We ran DFT (r2SCAN) on Sr$_3$(BO$_3$)$_2$ (space group Pnnm, no. 58) and found that its elastic modulus c$_{44}$ is 17.6 GPa, its elastic modulus c$_{55}$ is 43.2 GPa and its elastic modulus c$_{66}$ is 43.2 GPa.
When kröhnkite (Na$_2$Cu(SO$_4$)$_2$·2H$_2$O) is calculated with DFT (r2SCAN), the elastic modulus c$_{46}$ is 2.2 GPa.
When Sr$_4$Hf$_3$ZrO$_{12}$ (space group P$\bar{1}$, no. 2) is calculated with DFT (r2SCAN), the elastic modulus c$_{24}$ is 0.8 GPa, the elastic modulus c$_{25}$ is 0.0 GPa, the elastic modulus c$_{26}$ is -0.1 GPa, the elastic modulus c$_{34}$ is 1.2 GPa, the elastic modulus c$_{35}$ is 0.1 GPa and the elastic modulus c$_{36}$ is -0.2 GPa.
When C$_{10}$H$_{16}$Ag$_2$Br$_4$N$_4$ (space group P2$_1$/c, no. 14) is calculated with r2SCAN+rVV10, the elastic modulus c$_{11}$ is 25.3 GPa, the elastic modulus c$_{12}$ is 12.5 GPa, the elastic modulus c$_{13}$ is 11.8 GPa, the elastic modulus c$_{22}$ is 21.9 GPa, the elastic modulus c$_{23}$ is 15.0 GPa and the elastic modulus c$_{33}$ is 21.7 GPa.
When WCrIr$_6$ (space group P$\bar{6}$m2, no. 187) is calculated with DFT (r2SCAN), the elastic modulus c$_{11}$ is 643 GPa, the elastic modulus c$_{12}$ is 204 GPa, the elastic modulus c$_{13}$ is 188 GPa, the elastic modulus c$_{33}$ is 657 GPa and the elastic modulus c$_{44}$ is 148 GPa.
We ran DFT (r2SCAN) on CaIn2 (space group P63/mmc) and found that its elastic modulus c$_{11}$ is 95.8 GPa, its elastic modulus c$_{12}$ is 39.0 GPa, its elastic modulus c$_{13}$ is 17.2 GPa, its elastic modulus c$_{33}$ is 77.9 GPa and its elastic modulus c$_{44}$ is 39.8 GPa.
We ran DFT (r2SCAN) on K2ThF6 (space group P-62m) and found that its elastic modulus c$_{11}$ is 73.6 GPa, its elastic modulus c$_{12}$ is 37.7 GPa, its elastic modulus c$_{13}$ is 24.8 GPa, its elastic modulus c$_{33}$ is 136 GPa and its elastic modulus c$_{44}$ is 17.6 GPa.
When La$_2$As$_4$O$_9$ (space group P$\bar{1}$, no. 2) is calculated with DFT (r2SCAN), the elastic modulus c$_{24}$ is -7.4 GPa, the elastic modulus c$_{25}$ is 3.7 GPa, the elastic modulus c$_{26}$ is -3.4 GPa, the elastic modulus c$_{34}$ is -7.5 GPa, the elastic modulus c$_{35}$ is 7.5 GPa and the elastic modulus c$_{36}$ is -1.8 GPa.
We ran DFT (r2SCAN) on Nb4NiSi (space group P4/mcc) and found that its elastic modulus c$_{11}$ is 328 GPa, its elastic modulus c$_{12}$ is 136 GPa, its elastic modulus c$_{13}$ is 127 GPa, its elastic modulus c$_{33}$ is 365 GPa, its elastic modulus c$_{44}$ is 116 GPa and its elastic modulus c$_{66}$ is 111 GPa.
We ran DFT (r2SCAN) on Zr$_4$MoPt (space group F$\bar{4}$3m, no. 216) and found that its elastic modulus c$_{11}$ is 192 GPa, its elastic modulus c$_{12}$ is 103 GPa and its elastic modulus c$_{44}$ is 34.9 GPa.
We ran r2SCAN+rVV10 on NaClO$_4$·2H$_2$O (space group P$\bar{1}$, no. 2) and found that its elastic modulus c$_{44}$ is 7.0 GPa, its elastic modulus c$_{55}$ is 3.3 GPa, its elastic modulus c$_{66}$ is 12.4 GPa, its elastic modulus c$_{14}$ is 1.1 GPa, its elastic modulus c$_{15}$ is -3.1 GPa and its elastic modulus c$_{16}$ is 0.6 GPa.
When Sr2Sc2O5 (space group C2/m) is calculated with DFT (r2SCAN), the elastic modulus c$_{11}$ is 174 GPa, the elastic modulus c$_{12}$ is 90.0 GPa, the elastic modulus c$_{13}$ is 31.0 GPa, the elastic modulus c$_{22}$ is 231 GPa, the elastic modulus c$_{23}$ is 91.0 GPa and the elastic modulus c$_{33}$ is 140 GPa.
We ran DFT (r2SCAN) on TaMoCN (space group Imm2, no. 44) and found that its elastic modulus c$_{11}$ is 781 GPa, its elastic modulus c$_{12}$ is 166 GPa, its elastic modulus c$_{13}$ is 147 GPa, its elastic modulus c$_{22}$ is 783 GPa, its elastic modulus c$_{23}$ is 188 GPa and its elastic modulus c$_{33}$ is 674 GPa.
We ran DFT (r2SCAN) on Y$_8$NiSe$_4$S$_3$ (space group R$\bar{3}$m, no. 166) and found that its elastic modulus c$_{11}$ is 139 GPa, its elastic modulus c$_{12}$ is 41.4 GPa, its elastic modulus c$_{13}$ is 55.2 GPa, its elastic modulus c$_{33}$ is 130 GPa, its elastic modulus c$_{44}$ is 61.3 GPa and its elastic modulus c$_{14}$ is -19.6 GPa.
When Mg$_8$SnBi$_2$ (space group C2/m, no. 12) is calculated with DFT (r2SCAN), the elastic modulus c$_{11}$ is 77.6 GPa, the elastic modulus c$_{12}$ is 23.3 GPa, the elastic modulus c$_{13}$ is 35.8 GPa, the elastic modulus c$_{22}$ is 75.0 GPa, the elastic modulus c$_{23}$ is 27.7 GPa and the elastic modulus c$_{33}$ is 47.2 GPa.
When Sc$_3$MnGa$_3$Ge$_2$ (space group P$\bar{6}$2m, no. 189) is calculated with DFT (r2SCAN), the elastic modulus c$_{11}$ is 159 GPa, the elastic modulus c$_{12}$ is 50.3 GPa, the elastic modulus c$_{13}$ is 67.4 GPa, the elastic modulus c$_{33}$ is 165 GPa and the elastic modulus c$_{44}$ is 78.1 GPa.
We ran DFT (r2SCAN) on Zr$_6$Ge$_2$B (space group P$\bar{6}$2m, no. 189) and found that its elastic modulus c$_{11}$ is 238 GPa, its elastic modulus c$_{12}$ is 77.3 GPa, its elastic modulus c$_{13}$ is 81.3 GPa, its elastic modulus c$_{33}$ is 218 GPa and its elastic modulus c$_{44}$ is 91.9 GPa.
We ran r2SCAN+rVV10 on AgSnP$_2$Se$_6$ (space group C2, no. 5) and found that its elastic modulus c$_{11}$ is 67.8 GPa, its elastic modulus c$_{12}$ is 29.7 GPa, its elastic modulus c$_{13}$ is 8.5 GPa, its elastic modulus c$_{22}$ is 68.3 GPa, its elastic modulus c$_{23}$ is 9.7 GPa and its elastic modulus c$_{33}$ is 34.7 GPa.
We ran r2SCAN+rVV10 on MnTa$_2$S$_5$ (space group Cmcm, no. 63) (remark: elastically unstable) and found that its elastic modulus c$_{44}$ is -2.1 GPa, its elastic modulus c$_{55}$ is 43.9 GPa and its elastic modulus c$_{66}$ is 14.2 GPa.
We ran DFT (r2SCAN) on La$_2$PtSi$_3$ (space group Fmmm, no. 69) and found that its elastic modulus c$_{11}$ is 222 GPa, its elastic modulus c$_{12}$ is 51.9 GPa, its elastic modulus c$_{13}$ is 69.4 GPa, its elastic modulus c$_{22}$ is 150 GPa, its elastic modulus c$_{23}$ is 48.1 GPa and its elastic modulus c$_{33}$ is 223 GPa.
When Ti$_3$N (space group P6$_3$22, no. 182) is calculated with DFT (r2SCAN), the elastic modulus c$_{11}$ is 266 GPa, the elastic modulus c$_{12}$ is 137 GPa, the elastic modulus c$_{13}$ is 95.8 GPa, the elastic modulus c$_{33}$ is 331 GPa and the elastic modulus c$_{44}$ is 74.2 GPa.
We ran DFT (r2SCAN) on BaZnF$_6$ (space group R$\bar{3}$m, no. 166) and found that its elastic modulus c$_{11}$ is 89.7 GPa, its elastic modulus c$_{12}$ is 39.9 GPa, its elastic modulus c$_{13}$ is 30.1 GPa, its elastic modulus c$_{33}$ is 122 GPa, its elastic modulus c$_{44}$ is 13.7 GPa and its elastic modulus c$_{14}$ is 0.3 GPa.
When Nb$_{11}$Ru (space group Immm, no. 71) is calculated with DFT (r2SCAN), the elastic modulus c$_{11}$ is 229 GPa, the elastic modulus c$_{12}$ is 133 GPa, the elastic modulus c$_{13}$ is 191 GPa, the elastic modulus c$_{22}$ is 282 GPa, the elastic modulus c$_{23}$ is 141 GPa and the elastic modulus c$_{33}$ is 238 GPa.
We ran DFT (r2SCAN) on SrI$_2$·H$_2$O (space group Pnma, no. 62) and found that its elastic modulus c$_{44}$ is 13.5 GPa, its elastic modulus c$_{55}$ is 8.6 GPa and its elastic modulus c$_{66}$ is 8.9 GPa.
When NbSe2Br2 (space group C2/m) is calculated with r2SCAN+rVV10, the elastic modulus c$_{11}$ is 72.7 GPa, the elastic modulus c$_{12}$ is 34.1 GPa, the elastic modulus c$_{13}$ is 5.5 GPa, the elastic modulus c$_{22}$ is 93.8 GPa, the elastic modulus c$_{23}$ is 9.8 GPa and the elastic modulus c$_{33}$ is 28.7 GPa.
We ran r2SCAN+rVV10 on C$_4$H$_{14}$F$_4$N$_2$O$_2$V (space group P$\bar{1}$, no. 2) and found that its elastic modulus c$_{45}$ is -1.1 GPa, its elastic modulus c$_{46}$ is 0.9 GPa and its elastic modulus c$_{56}$ is -0.4 GPa.
We ran DFT (r2SCAN) on Sr2Ag3 (space group Immm) and found that its elastic modulus c$_{11}$ is 65.1 GPa, its elastic modulus c$_{12}$ is 47.3 GPa, its elastic modulus c$_{13}$ is 22.0 GPa, its elastic modulus c$_{22}$ is 47.7 GPa, its elastic modulus c$_{23}$ is 30.0 GPa and its elastic modulus c$_{33}$ is 60.6 GPa.
When LaMg$_{11}$Ni (space group C2/m, no. 12) is calculated with DFT (r2SCAN), the elastic modulus c$_{44}$ is 43.6 GPa, the elastic modulus c$_{55}$ is 26.7 GPa, the elastic modulus c$_{66}$ is 18.4 GPa, the elastic modulus c$_{15}$ is 3.1 GPa, the elastic modulus c$_{25}$ is -5.8 GPa and the elastic modulus c$_{35}$ is 2.2 GPa.
We ran DFT (r2SCAN) on Pd$_4$CuInP (space group P4/mmm, no. 123) and found that its elastic modulus c$_{11}$ is 212 GPa, its elastic modulus c$_{12}$ is 158 GPa, its elastic modulus c$_{13}$ is 125 GPa, its elastic modulus c$_{33}$ is 229 GPa, its elastic modulus c$_{44}$ is 41.7 GPa and its elastic modulus c$_{66}$ is 81.6 GPa.
We ran DFT (r2SCAN) on HfTiN (space group C2/m, no. 12) and found that its elastic modulus c$_{11}$ is 286 GPa, its elastic modulus c$_{12}$ is 125 GPa, its elastic modulus c$_{13}$ is 131 GPa, its elastic modulus c$_{22}$ is 385 GPa, its elastic modulus c$_{23}$ is 43.7 GPa and its elastic modulus c$_{33}$ is 377 GPa.
We ran DFT (r2SCAN) on YSc$_2$Hf$_3$N$_6$ (space group C2/m, no. 12) and found that its elastic modulus c$_{44}$ is 181 GPa, its elastic modulus c$_{55}$ is 180 GPa, its elastic modulus c$_{66}$ is 176 GPa, its elastic modulus c$_{15}$ is -14.7 GPa, its elastic modulus c$_{25}$ is 13.7 GPa and its elastic modulus c$_{35}$ is 1.0 GPa.
We ran r2SCAN+U on NiRhTeO$_6$ (space group P4$_2$nm, no. 102) and found that its elastic modulus c$_{11}$ is 268 GPa, its elastic modulus c$_{12}$ is 189 GPa, its elastic modulus c$_{13}$ is 146 GPa, its elastic modulus c$_{33}$ is 439 GPa, its elastic modulus c$_{44}$ is 92.0 GPa and its elastic modulus c$_{66}$ is 197 GPa.